Computed values

| compound | space group | expt. | method | remark | result |
|---|---|---|---|---|---|
| RuMg2LaO6 | C2/m | - | r²SCAN+rVV10 | - | largest atomic moment 1.60 μB; magnetisation 0.00 T; lead of parallel spins over the best other order -32 meV per magnetic atom |
| SnAgF6 | I4/mmm | - | DFT (r2SCAN) | - | largest atomic moment 0.62 μB; magnetisation 0.00 T; lead of parallel spins over the best other order -10.1 meV per magnetic atom |
| TcRePb2O6 | Fm-3m | - | DFT (r2SCAN) | - | largest atomic moment 1.44 μB; magnetisation 0.00 T |
| LiAlVF6 | P42nm | - | r²SCAN+U | the magnetic order is undecided | largest atomic moment 2.27 μB; magnetisation 0.00 T; lead of parallel spins over the best other order 0.0 meV per magnetic atom |
| Cr2RbF6 | P2/m | - | r²SCAN+U | - | largest atomic moment 3.07 μB; magnetisation 0.00 T; lead of parallel spins over the best other order -7 meV per magnetic atom |
| HfVI6 | P-31m | - | r²SCAN+rVV10 | - | largest atomic moment 2.51 μB; magnetisation 0.00 T; lead of parallel spins over the best other order -35 meV per magnetic atom |
| PtCeGe | Amm2 | - | DFT (r2SCAN) | the magnetic order is undecided | largest atomic moment 0.92 μB; magnetisation 0.06 T; size of the spin polarisation at Fermi level 12 %; lead of parallel spins over the best other order -36 meV per magnetic atom |
| CrVO4 | Cc | CrVO4 (CrVO4 type, Cmcm): ordered moment 2.1 μB (for Cr, neutron diffraction) | r²SCAN+rVV10 | - | largest atomic moment 2.24 μB; magnetisation 0.59 T; lead of parallel spins over the best other order 4 meV per magnetic atom |